First-principles data

Q: What does DFT-PBEsol give for intermetallic Au7Co (Fm-3m, no. 225) (remark: not the ground state)?
A: The density of states within about 0.2 eV of the Fermi energy is 0.822 states/eV per atom, the spin polarization near EF is -57.40 % and the maximum local spin moment is 1.818 μ_B.

Task: estimate the evGW0@r2SCAN result for C10H6S2 (P-1).
Answer: calculated Eg^dir 4.784 eV

Q: What does DFT-r2SCAN give for cobalt silicide (Co5Si) (Cmmm, no. 65) (ferromagnetically ordered)?
A: The magnetization M is 1.2 μB per atom.

Task: estimate the DFT-HSE06 result for hafnium silver silicide (HfAgSi2) (P4/nmm, no. 129).
Answer: volume per atom 17 Å³/atom

Q: What does rMS-RPBEl give for aluminium (Al) (Pm-3n, no. 223) (remark: doubtful)?
A: The density of states within about 0.2 eV of the Fermi energy is 0.364 states/eV per atom.

Task: estimate the DFT (LDA) result for Mn3HgS2Se2 (R3m, no. 160).
Answer: density of states within about 0.2 eV of the Fermi energy 0.316 states/eV per atom, spin polarization near EF -71.96 % and maximum local spin moment 4.687 μ_B

Task: estimate the DFT-r2SCAN result for indium gallium phosphide (InGaP2) (R3m, no. 160) (ordered R3m structure with 25% unlike-atom pairs).
Answer: E_form -0.4 eV/atom

Task: estimate the HSE06+BSE result for SrNb2O6 (P-31m) (-2.4% biaxial strain in the (0001) plane, other dimensions held).
Answer: lowest direct exciton binding energy 0.927 eV, first bright exciton energy EX 4.543 eV and refractive index n at 589 nm with electron-hole interaction 2.201